ordered SrSi<sub>0.5</sub>Ge<sub>0.5</sub>S<sub>3</sub> (Fm-3m) by r²SCAN → density of states N(E) averaged over approximately E<sub>F</sub> ± 0.4 eV 0.456 states/eV per atom, Hill-averaged shear modulus G<sub>H</sub> 37.73 GPa, Hill-averaged Young's modulus 95.90 GPa, Poisson's ratio from the Hill-averaged bulk and shear moduli 0.271, polycrystalline longitudinal sound velocity 5.712 km/s, shear sound speed (polycrystalline) 3.201 km/s
BaAuAl2Ge (I4mm), Sb substituting for Ge, 1 in 5 by TM → density of states N(E) averaged over approximately E<sub>F</sub> ± 0.4 eV 0.332 states/eV per atom
Cd3SnS4 (P4/mmm), neutral Sn-on-Cd antisite (site 2 of 2), 32-atom cell by r²SCAN → density of states N(E) averaged over approximately E<sub>F</sub> ± 0.4 eV 0.123 states/eV per atom
NiNb<sub>3</sub>Ta<sub>2</sub> (R-3m) by HSE → density of states N(E) averaged over approximately E<sub>F</sub> ± 0.4 eV 0.783 states/eV per atom